Calculated properties

DFT (r2SCAN) gives the (11-20) surface of LiMoC2 (R-3m, no. 166) (6.1 Å film) a work function of 4.60 eV.

DFT (r2SCAN) predicts that CaFe2PAs (I4mm) (remark: doubtful: it includes the strain energy of another functional's geometry) has an energy of formation of -0.54 eV per atom.

When Te (A8, P3121) is measured, the work function is 4.73 eV (thermionic). MS2 gives the (0001) surface of trigonal tellurium (P3121, no. 152) (9.9 Å film) a work function of 4.57 eV.

DFT-PBE predicts that the (100) surface of LaCuAl3 (I4mm, no. 107) (8.6 Å film) has a work function of 3.89 eV.